Computed values

## Yb2CdPb [No. 123]
DFT (r2SCAN) results
total magnetic moment per atom: 0.0 μB/atom

## RuB8O6 [No. 147]
DFT (r2SCAN) results
total magnetic moment per atom: 0.0 μB/atom